Calculated properties

formula & case & functional & remark & result \\
\hline
CH₃NHCHC adsorbed on the Ni(111) surface & - & rev-vdW-DF2 & this method missed its lab check & energy of formation from CH₄(g), NH₃(g) and H₂(g) 2.87 eV \\
substitutional Cl on the O site in amorphous Ga-Zn-O (Ga:Zn = 1:5) & O site initially coordinated by four Zn (1.90, 1.95, 1.99, 2.06 Å), Fermi level at the CBM, chemical potentials from ½Cl₂ and ½O₂ & r2SCAN meta-GGA & a learned potential made the glass; not checked against measurements; one site in one model & formation energy at charge +1 1.35 eV \\
interstitial O in amorphous In-Ga-Zn oxide (In:Ga:Zn = 2:1:3) & at a site where it rests at charge 0 as a peroxide ion, with O bonded to Zn at 1.90 Å, Zn at 2.05 Å, and O bonded to Zn at 2.08 Å, Zn at 2.12 Å, In at 2.14 Å, Fermi level at the conduction band minimum, against ½O2 & r2SCAN meta-GGA & a learned potential made the glass; not checked against measurements, and a related check on crystals missed; one site in one model & formation energy at charge 0 0.72 eV; formation energy at charge -2 -0.94 eV \\
PO surface species on a CoSi₂(111) slab with silicon termination & - & optB88-vdW//rev-vdW-DF2 & the same calculation in rev-vdW-DF2 missed its lab check & energy of formation from H₂O(g), PH₃(g) and H₂(g) -1.25 eV \\
W(CH₃)Cl₅ adsorbed on the W(110) surface & - & optB88-vdW//rev-vdW-DF2 & the same calculation in rev-vdW-DF2 missed its lab check; some starts fell apart, so it may be short-lived & formation energy relative to W(s), CH₄(g), HCl(g) and H₂(g) -3.67 eV \\
CHOH on Ru(0001) with preadsorbed ethylbenzene (1.3 molecules/nm²) & 1.59 nm² cell, PhEt: ethylbenzene & r²SCAN+rVV10//rev-vdW-DF2 & the same calculation in rev-vdW-DF2 missed its lab check on clean surfaces; an adsorbed state may be short-lived & energy of formation from CH₄(g), H₂O(g) and H₂(g) 1.45 eV \\
CHNC on Co/Si-terminated CoSi(100) & - & RPBE//rev-vdW-DF2 & the same calculation in rev-vdW-DF2 missed its lab check & energy of formation from CH₄(g), NH₃(g) and H₂(g) 4.53 eV \\
Al(acac)I adsorbed on Al-terminated θ-CuAl2(001) & acac: acetylacetonate & rev-vdW-DF2 & this method missed its lab check; the surface itself rearranges & energy of formation from Al(s), CH₄(g), H₂O(g), HI(g) and H₂(g) 0.70 eV \\
oxygen interstitial (O_i) in the vicinity of the bixbyite In₂O₃(001)–amorphous Al₂O₃ interface & 1.9 Å into the amorphous Al2O3 from interface 2, bonded to 2 Al + 1 In at charge +2, bonded to 4 Al at charge -2, Fermi level at the VBM of bixbyite In2O3, against O2 molecules & HISS & one site in one model; the defect moves or rebonds away from this site; not checked against measurements & formation energy of the defect with charge q = 0 1.25 eV \\
Mo(CH₂CHCCH₂) adsorbed on the Mo(110) surface & - & r²SCAN+rVV10//rev-vdW-DF2 & the same calculation in rev-vdW-DF2 missed its lab check; a bond is so stretched that an adsorbate may be little more than its pieces; some starts fell apart, so it may be short-lived & formation energy, ΔE_form, using solid Mo, CH₄ gas and H₂ gas as references 3.83 eV \\
SiC on Al/Co-terminated CoAl(110) & - & rev-vdW-DF2 & this method missed its lab check & energy of formation from CH₄(g), SiH₄(g) and H₂(g) 1.49 eV \\
N occupying the oxygen site in underdense a-InGaZnO₄ (ρ = 5.53 g cm⁻³) & O site originally coordinated by Ga (1.85 Å) and two Zn (1.87, 1.97 Å), EF at the CBM, referenced to ½N₂ and ½O₂ & DD-PBE0 & a learned potential made the glass; not checked against measurements, and a related check on crystals missed; a single hole may be bound too weakly; one site in one model & formation energy at charge 0 4.38 eV \\
SiClN(CH3)2 adsorbed on Si-terminated ZrSi2(021) (axes c < a < b) & - & rev-vdW-DF2 & this method missed its lab check & formation energy referenced to gas-phase CH₄, NH₃, SiH₄, HCl and H₂ -0.45 eV \\
substitutional nitrogen impurity (N_O) in amorphous Ga₂O₃ & O site, pre-defect bonds to Ga of 1.85/1.85/1.96 Å, EF = EC, vs. ½N₂ and ½O₂ & r2SCAN meta-GGA & a learned potential made the glass; not checked against measurements, and a related check on crystals missed; one site in one model & formation energy at charge +1 6.35 eV; formation energy at charge -1 4.06 eV \\
CHC(O)CH₂O adsorbed on the Cu(111) surface & - & RPBE//rev-vdW-DF2 & the same calculation in rev-vdW-DF2 missed its lab check & energy of formation from CH₄(g), H₂O(g) and H₂(g) 6.84 eV \\
substitutional chlorine impurity (Cl_O) in amorphous In₂O₃ & O site initially coordinated by four In (2.09, 2.14, 2.21, 2.27 Å), Fermi level at the CBM, chemical potentials from ½Cl₂ and ½O₂ & HSE06 (relaxed in HSE06) & a learned potential made the glass; not checked against measurements; one site in one model; a lower form of another sort isn't counted & formation energy at charge +1 1.75 eV \\